Computed values

bare copper(111), reaction [C11H19O2]* + Hf(NMe2)4 → NMe2* + [C11H19O2]Hf(NMe2)3* (Hf(NMe2)4 = tetrakis(dimethylamido)hafnium) at a full inhibitor layer of 2,2,6,6-tetramethyl-3,5-heptanedione (enol) (bound by Hthd → C11H19O2* + ½ H2; 1.3 per nm²), 1.48 nm² cell / rev-vdW-DF2//r2SCAN+rVV10 (remark: not checked against measurements; an unconfirmed saddle) / transition-state energy relative to the separated reactants -1.18 eV
monoclinic ZrO$_{2}$($\bar{1}$11) ALD starting surface with 4.5 bridging hydroxyls (OH) per nm², reaction O-H* + HfCl4 → O-HfCl3* + HCl (first ligand exchange), 1.33 nm² cell / r2SCAN+rVV10 (remark: this method missed its lab check on barriers) / transition-state energy relative to the separated reactants -2.29 eV / ΔE‡_rev (referenced to an intermediate) 1.01 eV / overall barrier height, largest energy difference between any state and a later, higher one, counting desorption 1.33 eV
amorphous SiO2 with 4.1 OH per nm², reaction O-H* + Mo(C6H6)2 → O-Mo(C6H6)(C6H6·H)* at a full inhibitor layer of acetic acid (bound by AcOH + OH* → C2H3O2* + H2O; 3.4 per nm²), 1.45 nm² cell / rev-vdW-DF2//r2SCAN+rVV10 (remark: not checked against measurements; a structure isn't fully relaxed; one patch of a glass that a learned potential made; the slab has a lower form) / transition-state energy relative to the separated reactants 2.00 eV / ΔE‡ shift of the TS level by the inhibitor (inhibited − uninhibited, best site on each) 1.99 eV / ΔE$_{rxn}$ (separated reactants → adsorbed products) 1.34 eV
bare TiN(100), reaction Mo(PhEt)2 → Mo(PhEt)* + PhEt* (Mo(PhEt)2 = bis(ethylbenzene)molybdenum) at a full inhibitor layer of ethanol (bound by EtOH → C2H5O* + ½ H2; 6.7 per nm²), less one molecule per cell,, 1.78 nm² cell / r2SCAN+rVV10 (remark: not checked against measurements; from a constrained structure, not a true saddle) / transition-state energy relative to the separated reactants 2.26 eV / activation barrier from the adsorbed state 3.16 eV / ΔE‡ shift of the TS level by the inhibitor (inhibited − uninhibited, best site on each) 2.29 eV
Si(111) with one H bonded to every outermost Si atom, etch step (*Si)GeCl3 + H(g) → *Si• + GeHCl3(g) (H• breaking the last Ge-Si back bond, from the Ge side), 1.15 nm² cell / HSE06-D3(BJ)//r2SCAN+rVV10 with a ωB97M-V cluster correction (remark: r2SCAN+rVV10 missed its lab check on barriers; semilocal DFT tends to lower or remove radicals' barriers; the saddle covers only a later part of the step) / transition-state energy relative to the separated reactants 0.08 eV
bare Mo(110), reaction MoO2Cl2 → MoO2Cl* + Cl* at a full inhibitor layer of methoxytrimethylsilane (bound by SiMe3(OMe) → SiC4H11O* + ½ H2; 2.6 per nm²), 1.54 nm² cell / rev-vdW-DF2//r2SCAN+rVV10 (remark: not checked against measurements; an unconfirmed saddle) / transition-state energy relative to the separated reactants -4.04 eV / activation barrier from the adsorbed state 0.04 eV
amorphous TiO$_{2}$ film surface with an areal OH density of 4.1/nm², reaction [C5H5N]H* + Hf(NMe2)4 → [C5H5N]Hf(NMe2)3* + HNMe2 (Hf(NMe2)4 = tetrakis(dimethylamido)hafnium) at a full inhibitor layer of pyridine (bound by pyridine + H* → C5H6N*; 1.4 per nm²), less one molecule per cell,, 1.46 nm² cell / HSE06-D3(BJ)//r2SCAN+rVV10 (remark: not checked against measurements; a higher saddle may lie on the way; from a constrained structure, not a true saddle; one patch of a glass that a learned potential made) / transition-state energy relative to the separated reactants -1.14 eV / activation barrier from the adsorbed state 1.24 eV
bare ruthenium(0001), reaction [C2H2O2]H* + RuO4 → [C2H2O2]ORuO2(OH)* at a full inhibitor layer of acetic acid (bound by AcOH → C2H3O2* + ½ H2; 7.6 per nm²), 1.57 nm² cell / r2SCAN+rVV10 (remark: not checked against measurements; from a constrained structure, not a true saddle) / transition-state energy relative to the separated reactants 0.18 eV
amorphous Al$_{2}$O$_{3}$ film surface with an areal OH density of 7.2/nm², reaction O-H* + AlMe2(OiPr) → O-AlMe(OiPr)* + CH4 (AlMe2(OiPr) = isopropoxodimethylaluminium) at a full inhibitor layer of bis(dimethylamino)dimethylsilane (bound by SiMe2(NMe2)2 + H* → SiC4H12N* + C2H7N; 1.8 per nm²), less one molecule per cell,, 1.11 nm² cell / r2SCAN+rVV10 (remark: not checked against measurements; one patch of a glass that a learned potential made; the slab has a lower form) / transition-state energy relative to the separated reactants -1.93 eV / activation barrier from the adsorbed state 0.59 eV / ΔE‡ shift of the TS level by the inhibitor (inhibited − uninhibited, best site on each) -0.03 eV / ΔE$_{rxn}$ (separated reactants → adsorbed products) -3.50 eV / overall reaction energy, separated reactants to separated products -3.31 eV
bare tungsten(110), reaction Mo(cht)(CO)3 → Mo(cht)(CO)2* + CO* (Mo(cht)(CO)3 = tricarbonyl(cycloheptatriene)molybdenum) at a full inhibitor layer of 3-hexyne (bound by hexyne → C6H9* + ½ H2; 3.4 per nm²), 1.48 nm² cell / rev-vdW-DF2//r2SCAN+rVV10 (remark: not checked against measurements; an unconfirmed saddle) / transition-state energy relative to the separated reactants 1.40 eV / activation barrier from the adsorbed state 1.92 eV / ΔE‡ shift of the TS level by the inhibitor (inhibited − uninhibited, best site on each) 6.62 eV
amorphous Ta2O5 with 4.7 OH per nm², reaction O-H* + HfCl4 → O-HfCl3* + HCl at a full inhibitor layer of acetylacetone (enol) (bound by Hacac + OH* → C5H7O2* + H2O; 3.1 per nm²), less one molecule per cell,, 1.27 nm² cell / rev-vdW-DF2//r2SCAN+rVV10 (remark: not checked against measurements; from a constrained structure, not a true saddle; one patch of a glass that a learned potential made; the slab has a lower form) / transition-state energy relative to the separated reactants -1.52 eV / activation barrier from the adsorbed state 0.72 eV / ΔE‡ shift of the TS level by the inhibitor (inhibited − uninhibited, best site on each) -0.39 eV
amorphous Si$_{3}$N$_{4}$ with 4.3 NH$_{2}$ and 4.3 NH per 100 Å² of surface, reaction N-H* + HfCl4 → N-HfCl3* + HCl at a full inhibitor layer of dichlorodimethylsilane (bound by SiMe2Cl2 + H* → SiC2H6Cl* + HCl; 2.6 per nm²), 1.16 nm² cell / optB88-vdW//r2SCAN+rVV10 (remark: not checked against measurements; its edge-sharing tetrahedra may be unusually reactive; one patch of a glass that a learned potential made; the slab has a lower form) / transition-state energy relative to the separated reactants 0.76 eV / activation barrier from the adsorbed state 1.49 eV / ΔE‡ shift of the TS level by the inhibitor (inhibited − uninhibited, best site on each) 1.99 eV / ΔE$_{rxn}$ (separated reactants → adsorbed products) -0.09 eV / overall reaction energy, separated reactants to separated products 0.28 eV
amorphous HfO$_{2}$ film surface with an areal OH density of 6.7/nm², reaction O-H* + Hf(MeCp)2Me2 → O-Hf(MeCp)2Me* + CH4 (Hf(MeCp)2Me2 = dimethylbis(methylcyclopentadienyl)hafnium), 1.19 nm² cell / HSE06-D3(BJ)//r2SCAN+rVV10 (remark: r2SCAN+rVV10 missed its lab check on barriers; a higher saddle may lie on the way; an approximate top, which may be no true saddle; one patch of a glass that a learned potential made) / transition-state energy relative to the separated reactants -0.63 eV
OH-terminated a-MoO$_{3}$ (4.1 OH/nm²) as a model for molybdenum native oxide, reaction aniline → NHPh* + H* (by N-H scission), 1.46 nm² cell / rev-vdW-DF2//r2SCAN+rVV10 (remark: r2SCAN+rVV10 missed its lab check on barriers; a spin crossing wasn't calculated; its electronic state is in doubt; one patch of a glass that a learned potential made; the path was followed in a higher electronic state) / transition-state energy relative to the separated reactants 0.35 eV
bare platinum(111), reaction [C2H4O]H* + MoO2Cl2 → [C2H4O]MoO2Cl* + HCl at a full inhibitor layer of ethanol (bound by EtOH → C2H5O* + ½ H2; 4.2 per nm²), 1.67 nm² cell / r2SCAN+rVV10 (remark: not checked against measurements; an unconfirmed saddle; the reference layer relaxed to a lower form) / transition-state energy relative to the separated reactants -0.23 eV / activation barrier from the adsorbed state 0.51 eV
organosilicate glass (SiCOH) with CH3/Si = 2/3 (Si$_{27}$C$_{18}$O$_{45}$H$_{54}$ model), reaction Si-CH3 + HBr → Si-Br + CH4 of one molecule with one Si-CH3 bond, at one 1.83 Å bond picked as typical, with the attacked Si bonded to 3 O and 1 C, and the leaving C to 3 H and 1 Si at angles of 109°, 110° and 113° to the bond / r2SCAN on r2SCAN+rVV10 geometries (remark: barely checked against measurements; the glass is a bond-switching model; other bonds change too; probably about 0.2 eV too low, to judge by coupled cluster on molecules) / reaction barrier measured from the free molecule and the empty glass 1.83 eV / activation energy relative to the molecule's lowest-energy state next to the bond 2.03 eV
organosilicate glass (SiCOH) with CH3/Si = 1 (Si$_{22}$C$_{22}$O$_{33}$H$_{66}$ model), reaction Si-CH3 + HCl → Si-Cl + CH4 of one molecule with one Si-CH3 bond, at one 1.84 Å bond picked as typical, with the attacked Si bonded to 3 O and 1 C, and the leaving C to 3 H and 1 Si at angles of 111°, 111° and 111° to the bond / rev-vdW-DF2 on r2SCAN+rVV10 geometries (remark: barely checked against measurements; the glass is a bond-switching model; probably about 0.2 eV too low, to judge by coupled cluster on molecules) / reaction barrier measured from the free molecule and the empty glass 1.58 eV / activation energy relative to the molecule's lowest-energy state next to the bond 2.08 eV
amorphous organosilica (SiCOH) with a quarter of its siloxane linkages replaced by Si-CH$_{2}$-Si (represented by Si$_{32}$C$_{16}$O$_{48}$H$_{32}$), reaction Si-C + HF → Si-F + H-C of one molecule with one Si-C bond, lowest found in a search over such bonds / rev-vdW-DF2 on r2SCAN+rVV10 geometries (remark: barely checked against measurements; the glass is a bond-switching model; probably about 0.2 eV too low, to judge by coupled cluster on molecules) / reaction barrier measured from the free molecule and the empty glass 1.13 eV